Within r2SCAN+rVV10+SOC, Pt3ZnPbSb (Amm2) is found to have a volume of 19.4 Å³ per atom. Within r²SCAN, the neutral Al vacancy in TiAl (titanium monoaluminide) (I41/amd) (36-atom supercell) is found to have an average outward movement of the atoms coordinating the defect site of -0.004 Å and a maximum change in position of a host atom of 0.058 Å. The neutral Al vacancy in Pt2CuAl2 (P4/mbm) (30-atom supercell) was studied in OFR2, where its density of states N(E) averaged over approximately EF ± 0.4 eV equals 0.261 states/eV per atom. Within mBEEF, Te at the Se position (next to 6 La) in La4YSe5 (I4/mmm) (1 out of 25) (remark: doubtful: it includes the strain energy of another functional's geometry) is found to have a substitution energy E_sub of 0.98 eV. A (110)-oriented surface of GdPd2In (Fm-3m) (7.1-Å-thick slab) was studied in PBEsol+DMFT, where its largest paramagnetic-state d-shell local moment at long times equals 0.019 Bohr magnetons, its largest instantaneous d-electron local moment equals 0.724 Bohr magnetons and its quasi-particle mass in units of the bare band mass equals 1.007. Within GGA-PBEsol, a neutral B interstitial in W2MnB2 (P4/mbm) (30-atom cell) (remark: not the ground state; doubtful: the cells may be in different spin or electronic states, so their differences needn't come from the stated change) is found to have a density of states N(E) averaged over approximately EF ± 0.4 eV of 0.525 states/eV per atom, a spin polarization near EF of 5.30 % and a net μ_spin per cell of 5.857 Bohr magnetons. Ni2AuCuPb4 (P2/m) was studied in HSE, where its density of states N(E) averaged over approximately EF ± 0.4 eV equals 0.420 states/eV per atom. LaCu2GaGe (P4/nmm) was studied in GGA-PBEsol, where its density of states N(E) averaged over approximately EF ± 0.2 eV equals 0.421 states/eV per atom.